First-principles data

Ti2V3C4 in C2/m, #12, (001) surface plane, 19.0 Å film by HSE06 => density of electronic states g(E) within roughly 0.2 eV on either side of the Fermi level 0.387 states/eV per atom
ScMnFe2C in P4/mmm, #123, neutral antisite scandium on the manganese sublattice (Sc_Mn), 40-atom cell by r2SCAN => density of electronic states g(E) within roughly 0.4 eV on either side of the Fermi level 0.822 states/eV per atom, degree of spin polarisation around EF -36.72 %, cell spin magnetic moment 21.23 Bohr magnetons, maximum atom-resolved spin moment 2.437 Bohr magnetons
Rb4K4Ag4AsP3 in Cm by PBEsol => me* 0.35 mₑ
YNi4P2 in P42/mnm, #136, (001) surface plane, 3.6 Å film by PBEsol+DMFT => largest long-lived d-shell local moment in the paramagnetic state 0.139 Bohr magnetons, largest instantaneous d-shell magnetic moment 0.996 Bohr magnetons, mass enhancement m*/m 1.518
ordered LaP0.8Sb0.2 in C2/m, #12, neutral vacant lanthanum site (Va_La) (next to 5 P and 1 Sb), 30-atom cell by r2SCAN+SOC => density of electronic states g(E) within roughly 0.4 eV on either side of the Fermi level 0.462 states/eV per atom
Ba3WO6 in P21/c, #14 by HSE06 => lattice constant a 6.125 Å, b-axis lattice constant 6.294 Å, lattice constant c 10.62 Å, β angle of the conventional unit cell 124.6 deg
cubic BAs in F-43m, #216, (110) surface plane, 16.9 Å film by LAK => ionization potential 5.35 eV
Sc2Ge in P4/nmm, #129, (100) surface plane, 10.1 Å film by HSE06 (remark: doubtful: it includes the strain energy of another functional's geometry) => specific surface energy 1.39 J m⁻²
CaHf4Zn5 in P4/mmm, #123, (110) surface plane, 7.0 Å film by PBEsol => density of electronic states g(E) within roughly 0.2 eV on either side of the Fermi level 0.873 states/eV per atom
FeCN2 in P63/mmc, (11-20) surface, 6.1 Å film by HSE06 (remark: not the ground state) => maximum atom-resolved spin moment 3.412 Bohr magnetons
ZnMoO4 in P21/c, #14 by r2SCAN => ΔEf -1.94 eV/atom; vs measured: ZnMoO4 (P-1): formation enthalpy -1139.7 kJ/mol
CaNb2Ir2 in I4/mmm by vdW-DF2 => density of electronic states g(E) within roughly 0.4 eV on either side of the Fermi level 0.605 states/eV per atom
KPuCO5 in P63/mmc, neutral O vacancy (1-fold site), 48-atom cell by HSE06 => calculated HOMO-LUMO energy gap ΔEHL 1.691 eV, cell spin magnetic moment 20 Bohr magnetons, maximum atom-resolved spin moment 4.891 Bohr magnetons
ordered Zr0.75Ti0.25Se in Fdd2, #43 by r2SCAN => average distance d_avg from Zr to the 8 nearest atoms 2.910 Å
Mg5ZnO6 in P-3m1, neutral Mg vacancy (site 2 of 3), 48-atom cell by PBEsol (remark: doubtful: the moment doesn't fit the electron count, so bands are partly filled on this k-mesh) => cell spin magnetic moment 1.758 Bohr magnetons, maximum atom-resolved spin moment 0.243 Bohr magnetons
Cs5Nb2S4Cl9 in Immm, #71, titanium atom occupying a niobium lattice site (Ti_Nb), 1 in 4 by WC (remark: doubtful: it includes the strain energy of another functional's geometry) => substitution energy E_sub -0.34 eV
Hf4NiAl in I422, neutral Al-on-Ni antisite, 24-atom cell, from the pure elements by PBEsol => formation enthalpy 0.28 eV
LaZn3Si in I4mm, #107, neutral antisite lanthanum on the zinc sublattice (La_Zn) (4-fold site), 25-atom cell, from the pure elements by r2SCAN => formation enthalpy 2.19 eV
HfPd2Si2 in I4/mmm by r2SCAN => ΔEf -0.71 eV/atom
VPd3 in Pm-3m, Al substituting for Pd, 1 in 24 by r2SCAN => density of electronic states g(E) within roughly 0.4 eV on either side of the Fermi level 0.729 states/eV per atom, degree of spin polarisation around EF 64.20 %, cell spin magnetic moment 14.05 Bohr magnetons, maximum atom-resolved spin moment 1.919 Bohr magnetons
Cs3VO2S2 in Imm2, (100) surface, 9.8 Å film by HSE06 => calculated lowest direct bandgap 2.994 eV
BaGa3Si in I4mm, #107, neutral vacant gallium site (Va_Ga) (5-fold site), 45-atom cell, from the pure elements by HSE06 (remark: doubtful: it includes the strain energy of another functional's geometry) => formation enthalpy 1.36 eV
SrLaSi4 in I-4m2, #119 by MACE-MPA-0 (machine-learned potential) => incompressibility 67 GPa
RuNi2Cu in R3m, #160, (11-20) surface plane, 3.8 Å film by GAM => work function 4.22 eV
2H-CdI2 in P-3m1, sheet, 2 layers by PBE0@PBE => ionization potential 7.28 eV
ordered PtSe1.2Te0.8 in P-3m1, #164, arsenic atom occupying a tellurium lattice site (As_Te) (site 2 of 2), 1 in 12 by HSE06+D3(BJ) => density of electronic states g(E) within roughly 0.4 eV on either side of the Fermi level 0.244 states/eV per atom
LiInSi2O6 clinopyroxene, (001) surface plane, 7.6 Å film by PBEsol (remark: doubtful: the cell's symmetry or starting geometry may have kept it from a lower structure) => specific surface energy 1.41 J m⁻²
Sc6PtBi2 in P31m, #157 by MS-PBEl => density of electronic states g(E) within roughly 0.4 eV on either side of the Fermi level 1.126 states/eV per atom
ordered HgS0.5Te0.5 in I-42d, #122, (110) surface plane, 8.8 Å film by HSE06 (remark: doubtful: it includes the strain energy of another functional's geometry) => specific surface energy 0.12 J m⁻²
SrSnF6 in Fm-3m, (001) surface, 8.7 Å film by r2SCAN+D3(BJ) => ionization potential 9.67 eV
CaMg2MnSe4 in Fmmm, #69, neutral vacant magnesium site (Va_Mg), 32-atom cell by r2SCAN => cell spin magnetic moment 2 Bohr magnetons, maximum atom-resolved spin moment 4.411 Bohr magnetons
FeCr2Se4 in C2/m, #12, (110) surface plane, 10.2 Å film by PBEsol => net magnetic moment μ 1.05 μB/atom